Formula  System  Functional  Remark  Fermi-referenced C 1s XPS binding energy calibrated to a single measured peak [eV]
pristine rhodium (111) substrate  C atom (in C4O4W; bonded to O and W; one of 3 alike) of reacted W(CO)6 (split into C4O4W (on Rh) and 2 × CO (on Rh)), coverage 1.01 per nm²  PBEsol ΔSCF on r2SCAN+rVV10 geometries  its lab check passed, but had no case like this; other products may be lower  285.43
0.25 ML O(fcc)/Ir(111)-(2×2)  C atom (in C5H4N; bonded to H and 2 C; one of 3 alike) of reacted pyridine (split into C5H4N (on Ir and O) and H (on Ir)), coverage 0.98 per nm²  RPBE ΔSCF on r2SCAN+rVV10 geometries  its lab check passed, but had no case like this; other products may be lower  283.93